First-principles data

formula  symmetry  system  theory  remark  result
orthorhombic Ge2 La1 Rh1  Cmcm  -  PET-MAD-S 1.6 (machine-learned potential)  -  ΔEf -0.93 eV per atom
LaY4  R-3m  (10-11) surface, 9.2 Å film  r2SCAN meta-GGA  -  E_vac − EF 3.01 eV
tetragonal Fe1 Pt1 Rh2(100) surface  I4̄m2  thickness t = 5.7 Å  DFT (PBEsol)  -  mean density of states in a window of roughly ±0.2 eV centred on EF 1.523 states/eV per atom; spin polarisation near the Fermi level 0.45 %; largest single-site spin moment (m_max) 3.096 μB
monoclinic Fe1 Ru5 Sc6  C2/m  osmium on the ruthenium site (Os(Ru)) (site 1 of 3), 1 out of 10  HSE06 hybrid DFT  doubtful: it includes the strain energy of another functional's geometry  energy of substitution 0.53 eV